First-principles data

| Compound | Space group | System | Theory | Remark | Result |
|---|---|---|---|---|---|
| tetragonal La5Se4S | No. 139 | - | HSE06 | - | N(E) within ~0.2 eV of EF 0.493 states/eV per atom |
| tetragonal RhNi | No. 141 | - | optPBE-vdW | - | N(E) within ~0.2 eV of EF 1.765 states/eV per atom; average band velocity magnitude at EF 2.391 10⁵ m/s |
| B7P4Sb3 | R3m | - | optB88-vdW | - | calculated Eg 0.3 eV |
| rhombohedral CaMgO4 | No. 148 | P-1-ordered, unlike-pair fraction 50% | N12-SX | - | calculated Eg 5.7 eV |
| hexagonal WSi2 | P6222 | +2% uniaxial strain along [0001] | r²SCAN | - | mean strain normal to the load axis -0.530 % |
| PdSnSe4 | C2/m | started as C2/m | rev-vdW-DF2 | - | average volume per atom 24 Å^3/atom |
| BeNa2GeO4 | I-4 | - | SevenNet-0 (machine-learned potential) | without LO-TO splitting | highest optical phonon frequency at Γ 759 cm^-1 |
| ZnV2S6 | C2/m | - | MS0 | doubtful | N(E) within ~0.2 eV of EF 0.468 states/eV per atom |